Task: estimate the PBE result for WMoN<sub>2</sub> [P3m1, No. 156] (shear strain of +5.4% between the [11-20] and [1-100] directions).
Answer: calculated electronic band gap 0.00 eV

Q: What does revPBE give for VCo<sub>2</sub>NiSi<sub>2</sub> [Pmc2<sub>1</sub>, No. 26] (+2.4% isotropic strain within the (001) plane)?
A: The calculated electronic band gap is 0.00 eV.

Task: estimate the WC result for NbCoPb [F-43m, No. 216].
Answer: calculated electronic band gap 0.97 eV

Q: What does PBE+D3(BJ) give for CdSnO<sub>2</sub> [P4mm, No. 99] (remark: doubtful)?
A: The calculated electronic band gap is 0.52 eV.

Q: What does LAK give for Zn2SSe [P-4m2] (+2.25% biaxial strain in the (001) plane, other dimensions held)?
A: The calculated electronic band gap is 2.26 eV.

Q: What does GFN1-xTB (tight binding) give for HfSi<sub>3</sub>C<sub>4</sub> [P3m1, No. 156] (at 6 GPa)?
A: The calculated electronic band gap is 1.29 eV.

Task: estimate the LAK result for CuPt-ordered InGaSb<sub>2</sub> (remark: doubtful: so small a gap may close between the k-points).
Answer: calculated electronic band gap 0.04 eV
In experiments on Ga0.5In0.5Sb (alloy, F-43m), the band gap is 0.43 eV.

Q: What does LDA give for Hg<sub>2</sub>SnSe<sub>4</sub> [I-4, No. 82] ((001) in-plane biaxial strain of -3%, no out-of-plane cell relaxation)?
A: The calculated electronic band gap is 0.00 eV.